{"compound": "In4HfSe2S6", "space_group": "R3m, #160", "method": "r2SCAN+rVV10", "total magnetic moment per atom [μB per atom]": 0.0}